{"formula": "SrAl2ZrO6", "sg": "I-42m", "case": "P = 5 GPa", "xc": "DFT-PBEsol", "theoretical E_g^dir [eV]": 2.847}
{"formula": "cubic CaTiO3", "xc": "GW (G0W0@PBE)", "theoretical electronic band gap [eV]": 3.37, "experiment": "CaTiO3 (Pnma): band gap 3.4 eV (ceramic, approximate)"}
{"formula": "2H-SiC", "sg": "P63mc", "case": "(0001) plane strained biaxially by +0.75%", "xc": "PBE0@PBE", "theoretical electronic band gap [eV]": 3.89, "experiment": "unstrained SiC (2H, P63mc): band gap 3.2 eV"}
{"formula": "CdSnO2", "sg": "P4mm", "case": "P = 3 GPa", "xc": "r²SCAN+rVV10", "lattice constant a [Å]": 3.852, "unit-cell parameter c [Å]": 4.187, "density ρ [g/cm³]": 7.032, "average nearest-neighbour interatomic distance [Å]": 2.172, "minimum first-shell coordination distance d_min of Sn [Å]": 2.150, "distance from Sn to its farthest first-shell neighbor [Å]": 2.150}